Simulation summary

Formula & Space group & Functional & Magnetic moment per atom [μB/atom] \\
\hline
HBO2 & Cc & r²SCAN+rVV10 & 0.00 \\
ZnBe$_{2}$Te$_{3}$ & P6$_{3}$/mmc, hexagonal & r²SCAN+rVV10 & 0.00 \\